- ordered Hf0.5Zr0.5O2 (Pc, #7), zirconium–oxygen divacancy (V_Zr–V_O), on the O site with 1 Hf + 2 Zr neighbours at a mean 2.11 Å, net spin 1 μB at charge +1 and 0 μB at charge 0, in a metastable form at charge +1: DD-r²SCAN (remark: such values missed their lab check) relaxation energy in charge state +1, from the equilibrium geometry of charge state 0 1.24 eV, Huang–Rhys S of the final charge state +1 after a vertical transition at the geometry of charge state 0 37, effective vibrational quantum ħΩ at charge +1 along the generalized coordinate Q between charge states +1 and 0 29 meV, relaxation energy in charge state 0, from the equilibrium geometry of charge state +1 1.46 eV, Huang–Rhys S of the final charge state 0 after a vertical transition at the geometry of charge state +1 39, effective vibrational quantum ħΩ at charge 0 along the generalized coordinate Q between charge states +1 and 0 33 meV
- the gas-phase silylation Ni(Me-amd)2 + Si2H6 → Ni(Me-amd)(SiH3) + SiH3N(C(CH3)(NCH3))(CH3), Me-amd: N,N'-dimethylacetamidinate: PW6B95-D3(BJ)//ωB97X-D3(BJ) (remark: not checked against measurements; spin-contaminated; a far lower saddle may exist) enthalpy change at 298 K from the separated reactants to the singlet activated complex of step 2 of 2 24.5 kJ/mol
- ordered Mg0.25Zn0.75Se (P-43m, #215), lanthanum substituting for zinc (La_Zn), an ordered alloy, in the growth that favours it most, with chemical potentials relative to the elements of -3.31 eV for La and -0.01 eV for Zn: r²SCAN with HSE06 band edges (remark: not converged with the cell's size; not checked against measurements) formation energy in the +1 charge state with the Fermi level at the valence band maximum 0.04 eV, formation energy in the -1 charge state with the Fermi level at the valence band maximum 5.87 eV, formation energy for EF in the middle of the band gap 1.36 eV
- gas-phase oxidative addition Cu(hfac) + SiH2Cl2 → CuH(SiHCl2)(hfac), hfac: hexafluoroacetylacetonate: ωB97X-D3(BJ) Cu partial charge in the first reactant (Hirshfeld scheme) 0.47 e, length of the silicon–hydrogen bond that reacts in the second reactant 1.47 Å, Mayer bond order of the reacting Si-H bond in the second reactant 0.94, Hirshfeld charge of the silicon atom in the second reactant 0.35 e
- Cu atom occupying an Ti site in amorphous TiSi, mean over sites: PBEsol on r²SCAN geometries (remark: not checked against measurements; a learned potential made the glass; other atoms move most in some hops; some hops differ from the host atom's; sites were chosen for an easy hop of the host's atom) difference in vacancy-mediated diffusion activation energy from Ti self-diffusion, taken as barrier difference less vacancy binding energy -0.48 eV
- regular Hf–O bond near the interface of orthorhombic-phase Hf0.5Zr0.5O2(100) on amorphous Al2O3, 0.0 Å into the amorphous Al2O3 from interface 1, total charge 0, reaction: among the atoms of Hf-O + H2, a step that breaks Hf-O and H-H and forms Zr-H, Al-H and O-H: RPBE (remark: one path at one site in one model; not checked against measurements) EIS relative to neutral site + H2(g) 0.69 eV, EFS relative to neutral site + H2(g) 1.45 eV
- an extra Ni atom in amorphous GeS2, charge +2, Fermi level at mid-gap, mean over cells' lowest sites: PBEsol on r²SCAN geometries (remark: not checked against measurements; a learned potential made the glass; the guest binds to a flaw of the glass in some cells) incorporation energy with respect to bulk Ni 1.13 eV, insertion energy relative to an isolated Ni atom -4.33 eV
- Ru substituting for Al at the coincidence interface of NiAl(110) with two sheets of graphene, one solute atom per 1.04 nm², matched at 9:20 surface cells, rotated by 30°, graphene strained by 0.8% and -1.2%: RPBE+D4 (remark: not checked against measurements; an idealized interface, with no sites tried inside the graphene) minimum segregation energy over all sites, relative to a substitutional site in bulk NiAl (negative if bound) 0.00 eV
- α-cristobalite SiO2(101) with 4.9 Cl per nm², etch step (*O)2SiCl2 + HCl(g) + H2O(g) → (*O)SiCl3 + *OH + H2O(g) (HCl breaking the Si-O back bond, with H2O as the proton's relay; once the site has reacted with 1 HCl), 1.63 nm² cell: rev-vdW-DF2//r²SCAN+rVV10 (remark: not checked against measurements; a better way to the gas may need less) desorption energy of the gas-phase product 0.54 eV
- added Na atom in a-HfSiO4, charge +1, mean over cells: PBEsol on r²SCAN geometries (remark: not checked against measurements; a learned potential made the glass; a lower path may be missing) migration barrier over 10 Å from the lowest-energy site 1.46 eV
- aqueous cleavage of the Si-Cl bond of Si(SiH3)3-Cl (a cluster model of silicon after a halogen's etch) by HO2⁻ (keeping its O-O bond), 3 further explicit waters, etchant at 1 mol/L, associative path: PBE0-D3(BJ)/SMD//B3LYP-D4 (remark: this method missed its lab check) free energy of the adduct intermediate relative to the isolated reactants at 25 °C -47.9 kJ/mol
- p(2×2)-O/Ir(111) (0.25 ML, fcc hollow), intact adsorbed MoOCl4, coverage 0.98 per nm²: r²SCAN on r²SCAN+rVV10 geometries (remark: at best metastable, as a reacted form is lower) work function after adsorption 6.20 eV